bcc Mo Σ13 (510)[001] symmetric tilt grain boundary containing C, Γ = 1/0.76 atoms/nm²; r2SCAN meta-GGA (remark: only its sign was checked against measurements); Δ(2γ_int) per solute atom in the Rice-Wang model, solute at its most stable site on either fracture surface (negative = embrittling) -0.29 eV; areal change in separation energy caused by the solute, for the most favorable site on either fracture surface -0.06 J/m²
In impurity in the Σ5 (001) twist GB of fcc Cu, Γ = 1/0.64 atoms/nm²; RPBE (remark: only its sign in r2SCAN was checked against measurements); Δ(2γ_int) per solute atom in the Rice-Wang model, solute at its most stable site on either fracture surface (negative = embrittling) -0.44 eV
Si substituting for Cu at the (211) twin boundary in θ-CuAl2, one solute atom per 0.74 nm²; RPBE (remark: not checked against measurements); Δ(2γ_int) per solute atom in the Rice-Wang model, solute at its most stable site on either fracture surface (negative = embrittling) -0.53 eV
Ti at the Cu(111)/C-terminated 3C-SiC(-1-1-1) coincidence interface, solute coverage 1 atom per 0.72 nm², 13:9 coincidence cell, 13.9° rotation, SiC strained -1.4% and -1.4%; r2SCAN meta-GGA (remark: this method missed its lab check; an idealized interface, with no sites tried inside the SiC); Rice-Wang change in work of separation per solute atom, solute on the Cu fracture surface (negative if embrittling) 1.79 eV; Δ(2γ_int), solute on the Cu fracture surface 0.40 J/m²
interstitial H at the coincidence interface of tetragonal MoSi2(110) with Ru(0001), areal solute density 1/1.24 nm⁻², commensurate 7:19 surface cells, θ = 4.2°, ε(Ru) = 1.6%, 1.3%; r2SCAN meta-GGA (remark: this method missed its lab check; an idealized interface, with no sites tried inside the Ru; the conductor would break within itself first); effect of solute on work of separation, per solute atom, Rice-Wang (positive = cohesion-enhancing, negative = embrittling), MoSi2-side fracture surface carrying the solute -0.53 eV; change in interfacial work of separation ΔW_sep per area, solute on the MoSi2 side after fracture -0.07 J/m²
Al substituting for Co at the Σ9 (221)[1-10] symmetric tilt grain boundary in fluorite CoSi2, Γ = 1/1.27 atoms/nm²; r2SCAN meta-GGA (remark: not checked against measurements; the fracture surfaces are metastable); solute-induced change in the work of separation per solute atom in the Rice-Wang model, solute staying where cleavage leaves it (negative = embrittling) -0.67 eV; change in work of separation per unit area (solute left in its as-cleaved position) -0.08 J/m²; as-cleaved fracture-surface segregation energy relative to substitutional solute in bulk CoSi2 (negative = attractive) -1.48 eV
sulfur impurity at the (10-12)[1-210] symmetric tilt boundary in hexagonal close-packed ruthenium, Γ = 1/0.69 atoms/nm²; RPBE (remark: only its sign in r2SCAN was checked against measurements); solute-induced change in the work of separation per solute atom in the Rice-Wang model, solute staying where cleavage leaves it (negative = embrittling) -1.48 eV
MnP-type NiSi with Al substituted on Si sites at the (101) twin boundary, Γ = 1/1.01 atoms/nm²; GGA-PBEsol (remark: not checked against measurements; the fracture surfaces are metastable); Δ(2γ_int) per solute atom in the Rice-Wang model, solute at its most stable site on either fracture surface (negative = embrittling) 0.09 eV
Cl at the Cu(111)/α-Al2O3(0001) coincidence interface with Al-terminated α-Al2O3, solute coverage 1 atom per 0.72 nm², 13:4 coincidence cell, 13.9° rotation, Al2O3 strained -4.2% and -4.2%; RPBE (remark: the same calculation in r2SCAN missed its lab check; an idealized interface, with no sites tried inside the Al2O3; the cell's two interfaces act on each other across the thin layer; the fracture surfaces are metastable); Rice-Wang change in work of separation per solute atom, solute on the Cu fracture surface (negative if embrittling) -2.82 eV
interstitial C at the coincidence interface of tetragonal MoSi2(110) with TiN(001), solute coverage 1 atom per 1.06 nm², 6:12 coincidence cell, 1.7° rotation, TiN strained 2.7% and -3.8%; GGA-PBEsol (remark: the same calculation in r2SCAN missed its lab check; an idealized interface, with no sites tried inside the TiN); effect of solute on work of separation, per solute atom, Rice-Wang (positive = cohesion-enhancing, negative = embrittling), MoSi2-side fracture surface carrying the solute -0.65 eV
S replacing Si at the (131) twin boundary in C54-phase TiSi2, Γ = 1/0.73 atoms/nm², orthorhombic axes labelled so that a < b < c; RPBE (remark: not checked against measurements); solute-induced change in the work of separation per solute atom in the Rice-Wang model, solute staying where cleavage leaves it (negative = embrittling) -1.10 eV
phosphorus substituting for nickel at the Σ7 (321)[-111] symmetric tilt grain boundary in CsCl-type NiAl, Γ = 1/0.92 atoms/nm²; r2SCAN meta-GGA (remark: not checked against measurements); Δ(2γ_int) per solute atom in the Rice-Wang model, solute at its most stable site on either fracture surface (negative = embrittling) -1.11 eV; areal change in separation energy caused by the solute, for the most favorable site on either fracture surface -0.19 J/m²; surface segregation energy from a substitutional site in bulk NiAl, solute at its most stable site on either fracture surface (negative if bound) -2.76 eV
Cl at the Σ3 (112)[1-10] symmetric tilt grain boundary in fcc Rh, one solute atom per 0.71 nm²; RPBE (remark: only its sign in r2SCAN was checked against measurements); solute-induced change in the work of separation per solute atom in the Rice-Wang model, solute staying where cleavage leaves it (negative = embrittling) -2.64 eV
Cl substituting for Si at the coincidence interface of C54 TiSi2(001) with Ru(0001), area per solute atom 0.79 nm², surface unit cell ratio 1:3, rotation angle 29.9°, Ru strain 2% and 1.4%, axis convention a < b < c; r2SCAN meta-GGA (remark: this method missed its lab check; an idealized interface, with no sites tried inside the Ru; a lower, rearranged form isn't counted; the conductor would break within itself first); effect of solute on work of separation, per solute atom, Rice-Wang (positive = cohesion-enhancing, negative = embrittling), TiSi2-side fracture surface carrying the solute -2.63 eV; change in interfacial work of separation ΔW_sep per area, solute on the TiSi2 side after fracture -0.54 J/m²
S substituting for Al at the metastable form of the coincidence interface of Al-terminated θ-CuAl2(001) with Ta-terminated WC-type TaN(0001), one solute atom per 1.08 nm², matched at 3:15 surface cells, rotated by 15°, TaN strained by 0.1% and -3.7%; GGA-PBEsol (remark: the same calculation in r2SCAN missed its lab check; an idealized interface, with no sites tried inside the TaN; the clean interface may be only metastable; the fracture surfaces are metastable; the conductor would break within itself first); effect of solute on work of separation, per solute atom, Rice-Wang (positive = cohesion-enhancing, negative = embrittling), CuAl2-side fracture surface carrying the solute -2.28 eV
Si substituting for Ni at the coincidence interface of NiAl(110) with Ta-terminated WC-type TaN(0001), solute coverage 1 atom per 1.51 nm², 13:20 coincidence cell, 16.1° rotation, TaN strained 1.5% and -0.6%; GGA-PBEsol (remark: the same calculation in r2SCAN missed its lab check; an idealized interface, with no sites tried inside the TaN; the conductor would break within itself first); effect of solute on work of separation, per solute atom, Rice-Wang (positive = cohesion-enhancing, negative = embrittling), NiAl-side fracture surface carrying the solute 0.04 eV
Cu substituting for Al at the Σ5 (310)[001] symmetric tilt grain boundary in CsCl-type RuAl, one solute atom per 0.84 nm²; r2SCAN meta-GGA (remark: not checked against measurements); solute-induced change in the work of separation per solute atom in the Rice-Wang model, solute staying where cleavage leaves it (negative = embrittling) 0.35 eV; change in work of separation per unit area (solute left in its as-cleaved position) 0.07 J/m²; as-cleaved fracture-surface segregation energy relative to substitutional solute in bulk RuAl (negative = attractive) -0.48 eV
interstitial F at the Si-terminated CoSi2(111)/Ta-terminated WC-type TaN(0001) coincidence interface, solute coverage 1 atom per 0.86 nm², 7:12 coincidence cell, 10.9° rotation, TaN strained -2.2% and -2.2%; RPBE (remark: the same calculation in r2SCAN missed its lab check; an idealized interface, with no sites tried inside the TaN; the conductor would break within itself first); effect of solute on work of separation, per solute atom, Rice-Wang (positive = cohesion-enhancing, negative = embrittling), TaN-side fracture surface carrying the solute -3.24 eV
interstitial C at the coincidence interface of B20 CoSi(001) with N-terminated TiN(111), solute coverage 1 atom per 1.15 nm², 6:15 coincidence cell, 0° rotation, TiN strained 1.5% and -2.4%; r2SCAN meta-GGA (remark: this method missed its lab check; an idealized interface, with no sites tried inside the TiN; may not be fully relaxed; the host has moments that may be an artifact; the interface was relaxed in a higher electronic state); effect of solute on work of separation, per solute atom, Rice-Wang (positive = cohesion-enhancing, negative = embrittling), TiN-side fracture surface carrying the solute 0.12 eV; change in interfacial work of separation ΔW_sep per area, solute on the TiN side after fracture 0.02 J/m²
Cl substituting for Sc at the coincidence interface of Al3Sc(111) with Ru(0001), one solute atom per 0.87 nm², matched at 3:13 surface cells, rotated by 16.1°, Ru strained by 2.7% and 2.7%; r2SCAN meta-GGA (remark: this method missed its lab check; an idealized interface, with no sites tried inside the Ru; the conductor would break within itself first); effect of solute on work of separation, per solute atom, Rice-Wang (positive = cohesion-enhancing, negative = embrittling), Al3Sc-side fracture surface carrying the solute -2.00 eV; change in interfacial work of separation ΔW_sep per area, solute on the Al3Sc side after fracture -0.37 J/m²
W segregated at the Σ5 (310)[001] symmetric tilt grain boundary in fcc Ir, Γ = 1/0.94 atoms/nm²; r2SCAN meta-GGA (remark: only its sign was checked against measurements); Δ(2γ_int) per solute atom in the Rice-Wang model, solute at its most stable site on either fracture surface (negative = embrittling) 0.01 eV; areal change in separation energy caused by the solute, for the most favorable site on either fracture surface 0.00 J/m²
Sb on the Si site at the (114)[1-10] symmetric tilt grain boundary in C11b MoSi2, Γ = 1/0.81 atoms/nm²; GGA-PBEsol (remark: not checked against measurements; the fracture surfaces are metastable); Δ(2γ_int) per solute atom in the Rice-Wang model, solute at its most stable site on either fracture surface (negative = embrittling) -2.03 eV
Ta at the Cu(111)/TiN(111) coincidence interface with N-terminated TiN, solute coverage 1 atom per 0.66 nm², 4:3 coincidence cell, 30° rotation, TiN strained -2.4% and -2.4%; r2SCAN meta-GGA (remark: this method missed its lab check; an idealized interface, with no sites tried inside the TiN; the two sides sheared, so it depends on the coverage); effect of solute on work of separation, per solute atom, Rice-Wang (positive = cohesion-enhancing, negative = embrittling), TiN-side fracture surface carrying the solute -0.95 eV; change in interfacial work of separation ΔW_sep per area, solute on the TiN side after fracture -0.23 J/m²